Calculated properties

Calculations on Fe7CoPdNi5 (space group P4mm) (-1.5% biaxial strain in the (001) plane) with WC yield a net spin moment of 1.58 Bohr magnetons per atom.
Calculations on PbGe (space group F-43m, #216) ((110)-plane biaxial strain: +0.75%) with PET-OMat-S (machine-learned potential) yield a total energy per atom referenced to zero strain of 0.845 meV atom⁻¹ and an average in-plane stress (σ_xx + σ_yy)/2 (tensile > 0) of 0.546 GPa.
Calculations on a sheet of MnCl3 with DFT-r2SCAN (remark: doubtful) yield a vacuum work function of 6.88 eV.
Calculations on KMgSb (space group P4/nmm, #129) ((001)-plane biaxial strain: -1%) with HSE06@PBE yield a theoretical E_gap of 1.86 eV.
Calculations on hexagonal WC (space group P-6m2) (+1.5% biaxial strain in the (0001) plane) with DFT-PBE yield an ε_zz (z normal to the (0001) plane) of -0.519 %.
Calculations on β-Ga2O3 (space group C2/m, #12) (+1% [010] uniaxial strain) with DFT-PBE yield a total energy per atom referenced to zero strain of 0.761 meV atom⁻¹ and a uniaxial stress (tension positive) of 2.390 GPa.
With DFT-PBE, we obtain for Tl2Ba2CuO6 (space group I4/mmm) a max. atomic spin moment m_s of 0.003 Bohr magnetons.
Calculations on Ge2ZrTiO6 (space group P4/mmm, #123) with DFT-PBE (remark: doubtful) yield a hole effective mass (harmonic mean over directions) of 1.636 mₑ.